orthorhombic CuK3Cl5 (space group #72) was studied in r²SCAN+rVV10, where its volume per atom equals 26.6 Å3/atom. orthorhombic Mo3TaSe2S6 (space group #25) was studied in r²SCAN+rVV10, where its Im ε_inter at ħω = 3 eV equals 14 and its Im ε_inter at ħω = 5 eV equals 12.